Be₂Si₂AsP₃ (space group C2) by DFT-r2SCAN -> volume 17.2 Å³/atom
MgZn5S5Se (space group P3m1) by DFT-r2SCAN -> electron effective mass 0.19 m_e
Pb₅S₃Se₂ (space group C2/m) by DFT-PBEsol -> formation energy -0.55 eV/atom
Sn₈PtZn₃ (space group Pm3̄m) by MACE-MPA-0 (machine-learned potential) -> bulk modulus 57 GPa
In₃AlBa (space group I4mm), using the BaMgIn₃ cell parameters by DFT-r2SCAN -> density of states within about 0.2 eV of the Fermi level 0.282 states/eV per atom, Drude plasma energy (mean over directions) 4.026 eV, Drude plasma energy (in the basal plane) 4.668 eV, resistivity times mean free path, ρλ (mean over directions) 28.16 10⁻¹⁶ Ω m², resistivity times mean free path, ρλ (in the basal plane) 21.66 10⁻¹⁶ Ω m², resistivity times mean free path, ρλ (along c) 70.45 10⁻¹⁶ Ω m²
BiZnBaF (space group P4/nmm) by PET-MAD-S 1.6 (machine-learned potential) -> lowest optical phonon at the zone centre (negative if imaginary) 38.97 cm⁻¹
RbKSSe (space group P3m1) by PET-OMat-S (machine-learned potential) -> highest zone-centre vibration of the computed cell 349.5 cm⁻¹
Cu₂Rh₄WMo (space group Cmmm) by DFT-PBEsol (remark: doubtful: it relaxed to a cell whose proportions differ from the given one's by over 8%) -> formation energy -0.14 eV/atom
HfRu2Si (space group Fm-3m) by DFT (LDA) -> volume 14.0 Å³/atom
SnCu₂Zr (space group Fm3̄m) by vdW-DF-C09 -> theoretical band gap 0.00 eV
BaAu2 (space group P6/mmm) by DFT-HSE06 (remark: doubtful) -> density of states within about 0.2 eV of the Fermi level 0.277 states/eV per atom, mean Fermi velocity 7.349 10⁵ m/s
ZnBeTe₂ (space group P4̄m2), uniaxial strain ε = -0.8% along [110] by DFT-PBEsol -> energy relative to the unstrained cell 0.238 meV/atom, uniaxial stress, positive in tension -0.440 GPa
Ca₂SSe (space group R3̄m), -1.5% (0001) biaxial strain by PET-OMAD-S (machine-learned potential) -> mean lattice thermal conductivity at 300 K 10.48 W/(m K), lattice thermal conductivity across the c axis at 300 K 10.18 W/(m K), lattice thermal conductivity along the c axis at 300 K 11.10 W/(m K), mean lattice thermal conductivity at 300 K with a single isotope of each element 11.07 W/(m K)
PbGeTe₄ (space group I422), +1% (001) biaxial strain by DFT (LDA) -> volume 29.6 Å³/atom
NaLi2AgI4 (space group I-42m), -3% uniaxial strain along [110] by DFT-r2SCAN (remark: without LO-TO splitting) -> highest zone-center phonon 285 cm-1
GaIn₆As₃Sb₄ (space group Cm), at 2 GPa by DFT-PBEsol -> lowest optical phonon at the zone centre (negative if imaginary) 28.52 cm⁻¹
Zn3TeS2 (space group I212121) by DFT-PBEsol -> electron effective mass 0.12 m_e
Zn₃Mg₃Se₅Te (space group P3m1) by DFT-r2SCAN (remark: without LO-TO splitting) -> highest zone-center phonon 328 cm-1
AuRhCo₂Ba₂B₄ (space group C222) by DFT-r2SCAN (remark: without LO-TO splitting) -> highest zone-center phonon 715 cm-1
TiNbMoGe (space group P4mm) by DFT-r2SCAN -> resistivity at 300 K 29.0 μΩ cm
Li₃Cs₂At₅ (space group C2/m), +3.6% (100) biaxial strain by SG4 -> theoretical smallest direct gap 2.797 eV
SnZn₂In₃ (space group P4/mmm), using the Mg₃Zn₂Sn cell parameters by SOGGA -> density of states within about 0.2 eV of the Fermi level 0.399 states/eV per atom
GaPtLa₂ (space group P4/mmm) by TM -> mean Fermi velocity 3.935 10⁵ m/s
SnIn₄GeS₂ (space group I4̄) by TPSS -> volume 30.2 Å³/atom